Calculated properties

Co (space group No. 194), vacancy-trapped carbon, FM order, equilibrium vacancy population, CH4/H2 mixture at 1 bar per gas, ignoring compound formation
functional: RPBE
remark: not checked against measurements
base-10 logarithm of the solid solubility of carbon at 100 °C in atoms per matrix atom: -39.2
base-10 logarithm of the solid solubility of carbon at 400 °C in atoms per matrix atom: -19.0
base-10 logarithm of the solid solubility of carbon at 800 °C in atoms per matrix atom: -9.4

titanium silicide TiSi2 (space group No. 63), interstitial C atom, p(CH4) = p(H2) = 1 bar, assuming no compound formation
functional: RPBE on rescaled r2SCAN geometries
remark: not checked against measurements
base-10 logarithm of the solid solubility of carbon at 100 °C in atoms per matrix atom: -40.8
base-10 logarithm of the solid solubility of carbon at 400 °C in atoms per matrix atom: -20.5
base-10 logarithm of the solid solubility of carbon at 800 °C in atoms per matrix atom: -10.9

molybdenum nitride MoN (space group No. 62), interstitial C atom, kick-out configuration with C on the N site, in equilibrium with 1 bar CH4 and 1 bar H2, provided no compound precipitates
functional: r2SCAN
remark: not checked against measurements; the defect's cell may have distorted, which slightly raises its energy
base-10 logarithm of the solid solubility of carbon at 100 °C in atoms per matrix atom: -52.1
base-10 logarithm of the solid solubility of carbon at 400 °C in atoms per matrix atom: -26.4
base-10 logarithm of the solid solubility of carbon at 800 °C in atoms per matrix atom: -14.3